Crystal, Case, Theory, Remark, Result
bare (100) face of TiN, "Mo(CO)6 adsorbed on a full inhibitor layer of butanethiol (bound by BuSH → C4H9S* + ½ H2; 5.6 per nm²), surface cell area 1.78 nm², p = 10 Pa", transition-state theory on rev-vdW-DF2//r²SCAN+rVV10, not checked against measurements; its electronic state is in doubt; the reference layer relaxed to a lower form; with estimated vibrations, "lg θeq for molecular adsorption at 250 °C, with no reactions considered -11.0"
amorphous HfO2 with 6.7 OH per nm², "(cyclopentadienyl)tris(dimethylamido)hafnium adsorbed on a full inhibitor layer of 1-hexyne (bound by BuCCH + OH* → C6H9* + H2O; 5.0 per nm²), less one molecule per cell,, 1.19 nm² cell", optB88-vdW//r²SCAN+rVV10, not checked against measurements; one patch of a glass that a learned potential made, "adsorption energy for molecular (undissociated) adsorption, negative if favourable -1.15 eV"
non-crystalline SiO₂ with 4.1 surface OH groups per square nanometer, "reaction [C4H10O2Si]H* + Ru(EtCp)2 → [C4H10O2Si]Ru(EtCp)* + EtCpH (Ru(EtCp)2 = bis(ethylcyclopentadienyl)ruthenium) at a full inhibitor layer of butyltrihydroxysilane (bound by Si(nBu)(OH)3 + H* → SiC4H11O2* + H2O; 2.8 per nm²), less one molecule per cell,, surface cell area 1.45 nm², p = 10 Pa", transition-state theory on HSE06-D3(BJ)//r²SCAN+rVV10, not checked against measurements; an unconfirmed saddle; one patch of a glass that a learned potential made; the separated products may be too high; the slab has a lower form; with estimated vibrations, "lg(r_net / s⁻¹) per site, competing pathways excluded, T = 150 °C -18.9; lg(r_net / s⁻¹) per site, competing pathways excluded, T = 250 °C -15.9"
pristine Ru(0001), "reaction [C8H18O3P]H* + Hf(NMe2)4 → [C8H18O3P]Hf(NMe2)3* + HNMe2 (Hf(NMe2)4 = tetrakis(dimethylamido)hafnium) at a full inhibitor layer of octylphosphonic acid (bound by OctPO3H2 → PC8H18O3* + ½ H2; 5.7 per nm²), surface cell area 1.57 nm², p = 10 Pa", transition-state theory on optB88-vdW//r²SCAN+rVV10, "not checked against measurements; a lower path may exist; an inhibitor lifts off the surface, over an unknown barrier; from a constrained structure, not a true saddle; with estimated vibrations", "log k (base 10, k in s⁻¹) for the surface reaction from the adsorbed state at 250 °C -86.7"